DFT results

* monoclinic Ta3HfMn2Sb2 [Pm, No. 6]: vdW-DF (remark: doubtful: it includes the strain energy of another functional's geometry) mixing energy relative to Ta3Mn3Sb2 and Ta3Hf3Sb2 in the Pmm2 structure -41.93 meV per atom